compound & system & functional & remark & transition level above valence band of monolayer WS2 (0/-1) [eV] \\
\hline
V_S–F complex near the a-HfO2/1L-WS2 interface & distance to interface 1 = 1.5 Å, in 1L-WS2 & HISS & one site in one model; a metastable level in HSE06; the same calculation in HSE06 missed its lab check & 1.94 \\